First-principles data

## diamond-cubic Ge (space group Fd3̄m), antimony–vacancy pair (E center) (Sb(Ge)–V(Ge)), at the measured lattice, charge 0, spin 1/2, about Cs symmetry, nucleus: Ge with 4 Ge at 2.45 to 2.47 Å, 4.09 Å from the atom with the most spin
PBEsol on HSE06 geometries results
remark: another electronic state than HSE06's; the isotropic part lacks core polarization
isotropic ⁷³Ge hyperfine constant: -0.34 MHz
⁷³Ge axial hyperfine parameter b (defined by A∥ = a + 2b): 0.07 MHz